Within SG4, Na2Li2CaP2 (space group R-3m) (remark: without LO-TO splitting) is found to have a highest zone-center phonon frequency of 415 cm-1.
In1 Sb1 Se1 Te2 (space group No. 12) (+3% uniaxial strain along [010], other dimensions held) was studied in MACE-MPA-0+D3(BJ) (machine-learned potential) (remark: without LO-TO splitting), where its highest zone-center phonon frequency equals 165 cm-1.